Calculated properties

Zr3Cu (space group Pm-3m); DFT (LDA); density of states within about 0.2 eV of the Fermi level 1.252 states/eV per atom; mean Fermi velocity 2.904 10⁵ m/s
MoS₆W (space group P4/mmm); DFT (r2SCAN); computed band gap 0.00 eV
Bi₃Sb₅ (space group R3m), (0001)-plane biaxial strain: +1.5%; DFT-PBEsol; energy relative to the unstrained cell 4.014 meV/atom; mean in-plane stress, positive in tension 1.344 GPa
HfPtSi2 (space group Pmmm), on the lattice of TiPtSi2; DFT-PBEsol; density of states within about 0.2 eV of the Fermi level 0.435 states/eV per atom; mean Fermi velocity 5.970 10⁵ m/s